DFT results

InSb₀.₁₂₅As₀.₈₇₅/In₀.₁₂₅Al₀.₈₇₅As₀.₃₇₅Sb₀.₆₂₅ heterojunction, pseudomorphic on GaSb(001) | HSE06+SOC | barrier height for electrons going from InSb0.125As0.875 to In0.125Al0.875As0.375Sb0.625: 1.22 eV | barrier height for holes going from InSb0.125As0.875 to In0.125Al0.875As0.375Sb0.625: 0.0395 eV | calculated band gap E_g of InSb0.125As0.875: 0.135 eV | calculated band gap E_g of In₀.₁₂₅Al₀.₈₇₅As₀.₃₇₅Sb₀.₆₂₅: 1.39 eV
hexagonal BN (0001) on trigonal SnS₂ (0001) | r2SCAN+rVV10 | work of interfacial separation: 0.304 J/m2 | shortest nearest-neighbour distance across the interface: 3.33 Å | interface dipole: -0.166 eV
Sc2Ti13Re4Os2B18 (space group Cmmm) | PBEsol | modulus of rigidity: 189 GPa | Young's modulus of elasticity: 455 GPa
Ge₀.₉₃₇₅Si₀.₀₆₂₅/Si heterojunction, pseudomorphic on Si(001) | HSE06+SOC | barrier height for electrons going from Ge0.9375Si0.0625 to Si: -0.360 eV | barrier height for holes going from Ge0.9375Si0.0625 to Si: 0.984 eV | calculated band gap E_g of Ge0.9375Si0.0625: 0.498 eV | calculated band gap E_g of Si: 1.12 eV